Calculated properties

We ran DFT (PBEsol) on Mg2Pb3S4Se [R3m] (remark: without LO-TO splitting) and found that its maximum zone-center phonon frequency (no LO-TO splitting) is 336 1/cm.
We ran r2SCAN+rVV10 on SnSe [P3m1] (+1.2% biaxial strain in the (0001) plane) (remark: without LO-TO splitting) and found that its maximum zone-center phonon frequency (no LO-TO splitting) is 196 1/cm.
We ran r2SCAN+rVV10 on W₂STe₃ [P-3m1] (remark: without LO-TO splitting) and found that its maximum zone-center phonon frequency (no LO-TO splitting) is 385 1/cm.
We ran DFT (PBEsol) on BaSm2O3 [P-3m1] (on the lattice of BaLa2O3) (remark: without LO-TO splitting) and found that its maximum zone-center phonon frequency (no LO-TO splitting) is 290 1/cm.
When Cu₂Al [I4/mmm] (at the lattice parameters of Au₂Al) is calculated with HSE06 hybrid DFT (remark: without LO-TO splitting), the maximum zone-center phonon frequency (no LO-TO splitting) is 144 1/cm.
We ran DFT (PBEsol) on CuCdAs [P6₃mc] (at the lattice parameters of CuZnAs) (remark: without LO-TO splitting) and found that its maximum zone-center phonon frequency (no LO-TO splitting) is 253 1/cm.
When L12 Fe₃Pt [Pm-3m] (-1.5% equibiaxial strain in (111)) is calculated with MEAM (force field) (remark: without LO-TO splitting), the maximum zone-center phonon frequency (no LO-TO splitting) is 245 1/cm.
We ran r2SCAN+rVV10 on W₃MoS₈ [P-6m2] (remark: without LO-TO splitting) and found that its maximum zone-center phonon frequency (no LO-TO splitting) is 473 1/cm.